The reaction Mo(cht)(CO)3 → Mo(cht)(CO)2* + CO* (and then CO leaves to the gas; Mo(cht)(CO)3 = tricarbonyl(cycloheptatriene)molybdenum) at a full inhibitor layer of pyridine (bound by pyridine → C5H4N* + ½ H2; 4.5 per nm²), less one molecule per cell, on bare (100) face of TiN (surface cell area 1.78 nm²) was studied in optB88-vdW//r2SCAN+rVV10 (remark: not checked against measurements; a spectator ligand has slipped on or left its metal; an unconfirmed saddle), where its transition-state energy (relative to the separated reactants) equals 1.09 eV and its shift of the transition-state energy by the inhibitor (inhibited less uninhibited surface, each at its best site) equals 1.94 eV. Within r2SCAN+rVV10, the reaction [C6H5N]H* + Hf(NMe2)4 → [C6H5N]Hf(NMe2)3* + HNMe2 (Hf(NMe2)4 = tetrakis(dimethylamido)hafnium) at a full inhibitor layer of aniline (bound by aniline → C6H6N* + ½ H2; 3.3 per nm²) on bare ruthenium(10-10) (surface cell area 0.92 nm²) (remark: not checked against measurements; r2SCAN+rVV10's magnetism here may be an artefact) is found to have a transition-state energy (relative to the separated reactants) of 0.58 eV, a reaction energy (from the separated reactants to the adsorbed products) of -0.08 eV and a reaction energy (from the separated reactants to the separated products) of -0.48 eV. Within HSE06-D3(BJ)//r2SCAN+rVV10, the reaction [C6H5N]H* + Hf(NMe2)4 → [C6H5N]Hf(NMe2)3* + HNMe2 (Hf(NMe2)4 = tetrakis(dimethylamido)hafnium) at a full inhibitor layer of aniline (bound by aniline → C6H6N* + H*; 1.7 per nm²) on bare amorphous HfO2 (1.19 nm² cell) (remark: not checked against measurements; one patch of a glass that a learned potential made) is found to have a transition-state energy (relative to the separated reactants) of 0.18 eV, an activation barrier (from the adsorbed state) of 2.05 eV, a reaction energy (from the separated reactants to the adsorbed products) of -0.70 eV and a reaction energy (from the separated reactants to the separated products) of -0.47 eV. Within rev-vdW-DF2//r2SCAN+rVV10, the reaction [C4H10Si]H* + Hf(NMe2)4 → [C4H10Si]Hf(NMe2)3* + HNMe2 (Hf(NMe2)4 = tetrakis(dimethylamido)hafnium) at a full inhibitor layer of butylsilane (bound by SiH3(nBu) → SiC4H11* + ½ H2; 4.7 per nm²) on bare tungsten(110) (surface cell area 1.48 nm²) (remark: not checked against measurements; from a constrained structure, not a true saddle) is found to have a transition-state energy (relative to the separated reactants) of 4.68 eV and an activation barrier (from the adsorbed state) of 5.22 eV. The reaction O-H* + Si(NCO)4 → O-Si(NCO)3* + HNCO at a full inhibitor layer of (dimethylamino)trimethylsilane (bound by SiMe3(NMe2) + H* → SiC3H9* + C2H7N; 0.7 per nm²) on methylated amorphous SiO2 (a model of SiOCH), with 2.8 Si-CH3 and 1.4 OH per nm² (1.45 nm² cell) was studied in optB88-vdW//r2SCAN+rVV10 (remark: not checked against measurements; one patch of a glass that a learned potential made; the slab may have a lower form), where its transition-state energy (relative to the separated reactants) equals 0.87 eV, its activation barrier (from the adsorbed state) equals 1.84 eV, its shift of the transition-state energy by the inhibitor (inhibited less uninhibited surface, each at its best site) equals 0.49 eV, its reaction energy (from the separated reactants to the adsorbed products) equals -0.86 eV and its reaction energy (from the separated reactants to the separated products) equals -0.40 eV. The reaction Ru(EtCp)2 → Ru(EtCp)* + EtCp* (Ru(EtCp)2 = bis(ethylcyclopentadienyl)ruthenium) at a full inhibitor layer of imidazole (bound by imidazole → C3H3N2* + ½ H2; 6.1 per nm²) on bare copper(111) (surface cell area 1.48 nm²) was studied in rev-vdW-DF2//r2SCAN+rVV10 (remark: not checked against measurements; a surface atom is drawn up, over an unknown barrier; from a constrained structure, not a true saddle), where its transition-state energy (relative to the separated reactants) equals 3.92 eV and its activation barrier (from the adsorbed state) equals 4.51 eV. Within rev-vdW-DF2//r2SCAN+rVV10, the reaction [C4H10O3Si]H* + MoCl5 → [C4H10O3Si]MoCl4* + HCl at a full inhibitor layer of butyltrihydroxysilane (bound by Si(nBu)(OH)3 + NH2* → SiC4H11O3* + NH3; 3.4 per nm²) on NH<sub>2</sub>/NH-terminated amorphous Si<sub>3</sub>N<sub>4</sub> (4.3 NH<sub>2</sub>/nm², 4.3 NH/nm²) (surface cell area 1.16 nm²) (remark: not checked against measurements; from a constrained structure, not a true saddle; its edge-sharing tetrahedra may be unusually reactive; one patch of a glass that a learned potential made; the slab has a lower form) is found to have a transition-state energy (relative to the separated reactants) of 0.45 eV. The reaction O-[C3H9Si]* + Ru(EtCp)2 → O-Ru(EtCp)* + [C3H9Si]EtCp (Ru(EtCp)2 = bis(ethylcyclopentadienyl)ruthenium) at a full inhibitor layer of (dimethylamino)trimethylsilane (bound by SiMe3(NMe2) + H* → SiC3H9* + C2H7N; 2.8 per nm²) on wurtzite CoO(0001) with 5.7 bridging OH per nm² (a model of native cobalt oxide) (surface cell area 1.40 nm²) was studied in HSE06-D3(BJ)//r2SCAN+rVV10 (remark: not checked against measurements; from a constrained structure, not a true saddle), where its transition-state energy (relative to the separated reactants) equals 6.06 eV and its activation barrier (from the adsorbed state) equals 6.71 eV. Within optB88-vdW//r2SCAN+rVV10, the reaction Ru(tmm)(CO)3 → Ru(tmm)(CO)2* + CO (Ru(tmm)(CO)3 = tricarbonyl(trimethylenemethane)ruthenium) at a full inhibitor layer of butanethiol (bound by BuSH + OH* → C4H9S* + H2O; 4.1 per nm²) on native oxide of molybdenum, modeled as amorphous MoO<sub>3</sub> with 4.1 OH per nm² (surface cell area 1.46 nm²) (remark: not checked against measurements; an unconfirmed saddle; one patch of a glass that a learned potential made) is found to have a transition-state energy (relative to the separated reactants) of 1.69 eV, an activation barrier (from the adsorbed state) of 2.68 eV and a shift of the transition-state energy by the inhibitor (inhibited less uninhibited surface, each at its best site) of 1.21 eV. The reaction O-H* + WF6 → O-WF5* + HF at a full inhibitor layer of (dimethylamino)trimethylsilane (bound by SiMe3(NMe2) + H* → SiC3H9* + C2H7N; 2.7 per nm²) on amorphous Al<sub>2</sub>O<sub>3</sub> with 7.2 OH/nm² (surface cell area 1.11 nm²) was studied in rev-vdW-DF2//r2SCAN+rVV10 (remark: not checked against measurements; one patch of a glass that a learned potential made; the slab has a lower form), where its transition-state energy (relative to the separated reactants) equals 1.27 eV, its shift of the transition-state energy by the inhibitor (inhibited less uninhibited surface, each at its best site) equals 1.74 eV, its reaction energy (from the separated reactants to the adsorbed products) equals 0.71 eV and its reaction energy (from the separated reactants to the separated products) equals 0.29 eV. The reaction C11H19O2* + H2 → Hthd + H* at a full inhibitor layer of 2,2,6,6-tetramethyl-3,5-heptanedione (enol) (bound by Hthd → C11H19O2* + ½ H2; 1.3 per nm²) on bare Mo(110) (1.54 nm² cell) was studied in RPBE//r2SCAN+rVV10 (remark: r2SCAN+rVV10 missed its lab check on layers' densities and losses; a higher saddle may lie on the way), where its transition-state energy (relative to the separated reactants) equals 1.00 eV and its largest barrier from a minimum on the path itself equals 1.35 eV.